* C5 V4 W1 (P-6m2, hexagonal): MACE-MPA-0 (machine-learned potential) shear modulus (Hill average) 145.1 GPa, Young's modulus (Hill average) 382.4 GPa, elastic constant C11 551.6 GPa, elastic constant C12 221.3 GPa, elastic constant C13 220.0 GPa, elastic constant C33 758.6 GPa
* Ba1 Ga1 Sb1 (P3m1, trigonal): PET-OMAD-S (machine-learned potential) shear modulus (Hill average) 17.53 GPa, Young's modulus (Hill average) 45.22 GPa, elastic constant C11 63.83 GPa, elastic constant C12 22.24 GPa, elastic constant C13 28.85 GPa, elastic constant C33 40.80 GPa
* B2 Cd1 O6 Sr2 (C2/m, monoclinic): DFT-PBEsol shear modulus (Hill average) 40.38 GPa, Young's modulus (Hill average) 107.0 GPa, highest zone-centre vibration of the computed cell 1254 cm⁻¹, Poisson's ratio (Hill average) 0.325, longitudinal speed of sound in a polycrystal 5.561 km/s, transverse speed of sound in a polycrystal 2.835 km/s
* Hg3 Mg1 Se4 (I-42m, tetragonal): DFT-PBEsol shear modulus (Hill average) 14.07 GPa, Young's modulus (Hill average) 38.58 GPa, elastic constant C11 60.06 GPa, elastic constant C12 44.98 GPa, elastic constant C13 44.75 GPa, elastic constant C33 60.41 GPa
* Pt1 Ta1 (P4/nmm, tetragonal): PET-OMat-S (machine-learned potential) shear modulus (Hill average) 81.50 GPa, Young's modulus (Hill average) 218.3 GPa, elastic constant C11 290.9 GPa, elastic constant C12 238.6 GPa, elastic constant C13 163.6 GPa, elastic constant C33 325.0 GPa
* YSc3Cu4 (P4/mmm): SevenNet-0 (machine-learned potential) shear modulus (Hill average) 21.38 GPa, Young's modulus (Hill average) 59.20 GPa, elastic constant C11 116.4 GPa, elastic constant C12 69.29 GPa, elastic constant C13 72.91 GPa, elastic constant C33 107.6 GPa
* Cu2 Ga1 In1 S4 (I-4, tetragonal): PET-OMAD-S (machine-learned potential) shear modulus (Hill average) 27.21 GPa, Young's modulus (Hill average) 73.07 GPa, highest zone-centre vibration of the computed cell 334.4 cm⁻¹, energy of mixing from CuInS2 and CuGaS2 in the I-42d structure 3.347 meV/atom, Poisson's ratio (Hill average) 0.343, longitudinal speed of sound in a polycrystal 4.928 km/s
* H2 Rb2 S1 (C2/c, monoclinic): DFT-PBEsol shear modulus (Hill average) 7.76 GPa, Young's modulus (Hill average) 20.36 GPa, Poisson's ratio (Hill average) 0.312, longitudinal speed of sound in a polycrystal 3.070 km/s, transverse speed of sound in a polycrystal 1.606 km/s
* Cd3 Hg1 S2 Se1 Te1 (Cm, monoclinic): Stillinger-Weber (force field) shear modulus (Hill average) 28.22 GPa, Young's modulus (Hill average) 72.06 GPa, highest zone-centre vibration of the computed cell 357.4 cm⁻¹, energy of mixing from Cd3HgSe3Te and Cd3HgS3Te in the Cm structure 2.411 meV/atom, Poisson's ratio (Hill average) 0.277, longitudinal speed of sound in a polycrystal 3.882 km/s
* Al7P4Sb3 (R3m): PET-OMAD-S (machine-learned potential) shear modulus (Hill average) 31.73 GPa, Young's modulus (Hill average) 81.99 GPa, elastic constant C11 109.1 GPa, elastic constant C12 43.95 GPa, elastic constant C13 38.74 GPa, elastic constant C33 131.2 GPa
* CsKC8N6 (Cm): DFT-PBEsol shear modulus (Hill average) 3.65 GPa, Young's modulus (Hill average) 9.78 GPa, highest zone-centre vibration of the computed cell 2241 cm⁻¹, Poisson's ratio (Hill average) 0.341, longitudinal speed of sound in a polycrystal 2.940 km/s, transverse speed of sound in a polycrystal 1.444 km/s
* Ca1 Mg2 P2 (P-3m1, trigonal): PET-OMAD-S (machine-learned potential) shear modulus (Hill average) 40.39 GPa, Young's modulus (Hill average) 97.74 GPa, elastic constant C11 115.6 GPa, elastic constant C12 39.60 GPa, elastic constant C13 28.65 GPa, elastic constant C33 87.56 GPa
* Co2 Ir1 Ru1 Sc2 (C2/m, monoclinic): MACE-MPA-0 (machine-learned potential) shear modulus (Hill average) 57.21 GPa, Young's modulus (Hill average) 153.6 GPa, highest zone-centre vibration of the computed cell 276.9 cm⁻¹, energy of mixing from Sc2Ru3Ir and Sc2Co3Ir in the R-3m structure -1.575 meV/atom, Poisson's ratio (Hill average) 0.342, longitudinal speed of sound in a polycrystal 5.108 km/s
* As1 In2 O8 Ta1 (Cmmm, orthorhombic): SevenNet-l3i5 (machine-learned potential) shear modulus (Hill average) 76.42 GPa, Young's modulus (Hill average) 199.6 GPa, Poisson's ratio (Hill average) 0.306, longitudinal speed of sound in a polycrystal 6.247 km/s, transverse speed of sound in a polycrystal 3.305 km/s, elastic Debye temperature 478.6 K
* InGaAlBSb4 (I-4): PET-OMAD-S (machine-learned potential) shear modulus (Hill average) 30.46 GPa, Young's modulus (Hill average) 77.54 GPa, elastic constant C11 86.19 GPa, elastic constant C12 45.97 GPa, elastic constant C13 41.55 GPa, elastic constant C33 82.07 GPa
* Mg1 Se2 Zn1 (Pmc21, orthorhombic): PET-MAD-S 1.6 (machine-learned potential) shear modulus (Hill average) 21.72 GPa, Young's modulus (Hill average) 57.40 GPa, Poisson's ratio (Hill average) 0.321, longitudinal speed of sound in a polycrystal 4.436 km/s, transverse speed of sound in a polycrystal 2.277 km/s, elastic Debye temperature 261.3 K
* Al1 Na1 Sn1 Te4 (I-4, tetragonal): DFT-PBEsol shear modulus (Hill average) 5.69 GPa, Young's modulus (Hill average) 15.11 GPa, elastic constant C11 27.43 GPa, elastic constant C12 8.15 GPa, elastic constant C13 12.82 GPa, elastic constant C33 14.66 GPa
* Mo2 Nb1 Ta1 (Fm-3m, cubic): SevenNet-l3i5 (machine-learned potential) shear modulus (Hill average) 44.10 GPa, Young's modulus (Hill average) 124.1 GPa, energy relative to the P4/mmm structure 1.15 meV/atom, Poisson's ratio (Hill average) 0.407, longitudinal speed of sound in a polycrystal 4.971 km/s, transverse speed of sound in a polycrystal 1.970 km/s
* Cd3 Se1 Sn1 Te3 (R3m, rhombohedral): PET-OMAD-S (machine-learned potential) shear modulus (Hill average) 22.51 GPa, Young's modulus (Hill average) 59.18 GPa, elastic constant C11 82.41 GPa, elastic constant C12 35.75 GPa, elastic constant C13 41.64 GPa, elastic constant C33 75.34 GPa
* As1 Ge1 Hf4 N2 (P-6m2, hexagonal): MACE-MPA-0 (machine-learned potential) shear modulus (Hill average) 64.73 GPa, Young's modulus (Hill average) 170.6 GPa, elastic constant C11 206.9 GPa, elastic constant C12 112.0 GPa, elastic constant C13 130.5 GPa, elastic constant C33 258.8 GPa
* Li2HfI6 (R-3): PET-OMat-S+D3(BJ) (machine-learned potential) shear modulus (Hill average) 11.08 GPa, Young's modulus (Hill average) 27.03 GPa, elastic constant C11 39.61 GPa, elastic constant C12 10.99 GPa, elastic constant C13 5.39 GPa, elastic constant C33 26.13 GPa
* Be3 Se1 Te4 Zn2 (R3m, rhombohedral): PET-OMAD-S (machine-learned potential) shear modulus (Hill average) 32.03 GPa, Young's modulus (Hill average) 80.84 GPa, elastic constant C11 102.8 GPa, elastic constant C12 34.24 GPa, elastic constant C13 29.89 GPa, elastic constant C33 116.0 GPa
* Al2NP (P3m1): DFT-PBEsol shear modulus (Hill average) 53.60 GPa, Young's modulus (Hill average) 139.5 GPa, elastic constant C11 188.1 GPa, elastic constant C12 70.20 GPa, elastic constant C13 78.25 GPa, elastic constant C33 227.8 GPa
* RbK3Po2 (P-4m2): DFT-PBEsol shear modulus (Hill average) 5.77 GPa, Young's modulus (Hill average) 14.99 GPa, highest zone-centre vibration of the computed cell 122.5 cm⁻¹, energy of mixing from K2Po and Rb2Po in the Fm-3m structure 3.733 meV/atom, Poisson's ratio (Hill average) 0.298, longitudinal speed of sound in a polycrystal 2.388 km/s